Calculated properties

Q: What does DFT-r2SCAN give for Nb₃Sb on a 6H-SiC(0001̄) substrate?
A: The interface energy is 1.87 J/m².

Q: What does DFT-r2SCAN give for TiSi₂ on an O-terminated diamond(111) substrate?
A: The interface energy is -3.93 J/m².

Q: What does DFT-r2SCAN give for MoNi3 on Cd2SeTe(110)?
A: The interface energy is 1.14 J/m².

Task: estimate the DFT-r2SCAN result for CoSi on a GaN(101̄0) substrate.
Answer: interface energy 1.92 J/m²

Q: What does DFT-r2SCAN give for Ru2Si on BAs(001)?
A: The interface energy is 1.14 J/m².

Task: estimate the DFT-r2SCAN result for HfN on a BAs(110) substrate.
Answer: interface energy 1.58 J/m²

Task: estimate the DFT-r2SCAN result for ZrSi on an α-Ga₂O₃(112̄0) substrate.
Answer: interface energy -3.15 J/m²

Q: What does DFT-r2SCAN give for Mg₂Er on a ZnO(0001̄) substrate?
A: The interface energy is -9.26 J/m².